DFT results

[optB88-vdW//rev-vdW-DF2] CH3OH adsorbed on Al/Cu-terminated η2-CuAl(001) (axes b < c < a) (remark: the same calculation in rev-vdW-DF2 missed its lab check on binding energies): harmonic free energy of adsorption at 10 Pa and 200 °C = 0.16 eV, harmonic free energy of adsorption at 10 Pa and 300 °C = 0.40 eV, harmonic free energy of adsorption at 10 Pa and 400 °C = 0.63 eV
[rev-vdW-DF2] Al(EtCp)Cl2 adsorbed on Al-terminated NiAl(100) (remark: this method missed its lab check on binding energies; an adsorbate's ring lies on the surface, and has nearly left its metal): harmonic free energy of adsorption at 10 Pa and 200 °C = -1.94 eV, harmonic free energy of adsorption at 10 Pa and 300 °C = -1.65 eV, harmonic free energy of adsorption at 10 Pa and 400 °C = -1.36 eV
[rev-vdW-DF2] Al(N(CH3)2)2(Me-amd) adsorbed on Al-terminated θ-CuAl2(001), Me-amd: N,N'-dimethylacetamidinate (remark: this method missed its lab check on binding energies): harmonic free energy of adsorption at 10 Pa and 300 °C = -0.23 eV, harmonic free energy of adsorption at 10 Pa and 400 °C = 0.17 eV
[rev-vdW-DF2] CO/D0_23-ZrAl3(110) (Al-terminated) (remark: this method missed its lab check on binding energies): harmonic free energy of adsorption at 10 Pa and 200 °C = 0.05 eV, harmonic free energy of adsorption at 10 Pa and 300 °C = 0.28 eV, harmonic free energy of adsorption at 10 Pa and 400 °C = 0.51 eV